First-principles data

According to DFT (r2SCAN), monoclinic PdSr2O3 in C2/c has a B0 of 108 GPa.

According to DFT (r2SCAN), NiAs-type platinum monobismuthide has a B0 of 119 GPa.

At the Boltzmann equation in r2SCAN level, Li2Mn3O7 in P-1 shows a relative coherence contribution to the lattice thermal conductivity at 300 K (BTE, r2SCAN) of 3.26 % and a mean ratio of phonon line width to phonon frequency at 300 K (DFT-BTE, r2SCAN) of 1.23 %.

At the Boltzmann equation in r2SCAN level, orthorhombic GeO (germanium(II) oxide) in P212121 shows a relative coherence contribution to the lattice thermal conductivity at 300 K (BTE, r2SCAN) of 8.91 %, a κL anisotropy (max/min) at 300 K from the r²SCAN phonon BTE of 1.05, a lowest principal lattice thermal conductivity at 300 K from the phonon Boltzmann equation with r2SCAN force constants of 2.59 W/(m·K), a mean ratio of phonon line width to phonon frequency at 300 K (DFT-BTE, r2SCAN) of 2.81 % and a direction-averaged lattice contribution to the thermal conductivity at 300 K from Boltzmann transport theory at the r2SCAN level of 2.64 W/(m·K).

According to DFT (r2SCAN), Ca7Ga3N2 in Cmmm has a calculated density of 3.11 g/cm³, an energy relative to competing phases of 19 meV per atom, an atomisation energy per atom of 3.43 eV/atom and a DOS at the Fermi level of 0.46 per eV per atom.

At the r2SCAN+rVV10 level, NaInS2 in R-3m shows a lattice contribution to the thermal conductivity at 300 K, maximized over direction (Boltzmann equation, r2SCAN functional) of 3.79 W/(m·K).

At the DFT (r2SCAN) level, monoclinic Nb2Zr2C3 in C2/m shows a calculated density of 6.95 g/cm³, an energy relative to competing phases of -8 meV per atom, an atomisation energy per atom of 7.55 eV/atom and a DOS at the Fermi level of 0.30 per eV per atom.

At the HSE06, on the structure from r2SCAN level, Gd3AlO6 in Cmc21 shows an ε_inf of 3.68.

According to AMSET without the carriers' screening of phonons (r2SCAN's bands fitted to HSE06's, with spin-orbit coupling), orthorhombic TaZn2N3 in Cmc21 has a fraction of electron scattering due to polar phonons in the pure crystal at 900 K of 98 %, a best-to-worst-axis S²σ ratio at 900 K from AMSET, at the electron concentration that maximizes the best-axis S²σ of 9.9, a peak n-type thermoelectric power factor S²σ at 900 K along the most favorable axis, from AMSET of 18.8 μW/(cm K²), an electron conductivity σn at 900 K (10¹⁹ electrons/cm³, AMSET) of 9 S/cm and an electron mobility at n = 10¹⁹ cm⁻³ and 900 K (AMSET) of 6 cm2/V·s.

At the DFT (r2SCAN) level, rhombohedral Zn2SnO4 (zinc orthostannate) in R-3 shows a rigidity modulus of 35 GPa and a modulus of elasticity of 94 GPa.

According to r2SCAN+rVV10, the rhombohedral In2Hg2Te (01-15) surface in R-3m has a WF of 4.10 eV.

According to DFT (r2SCAN), monoclinic AuAgSe in C2/m has a calculated density of 9.22 g/cm³, an energy relative to competing phases of 7 meV per atom, an atomisation energy per atom of 3.07 eV/atom and a DOS at the Fermi level of 0.06 per eV per atom.